## trigonal Ca3Ag2Zn2P4 (space group P-3m1)
PBEsol results
volume per atom: 19.7 Å³ per atom

## Si4GeSn3 (space group P3m1), -0.8% biaxial strain in the (0001) plane
GFN1-xTB (tight binding) results
volume per atom: 25.9 Å³ per atom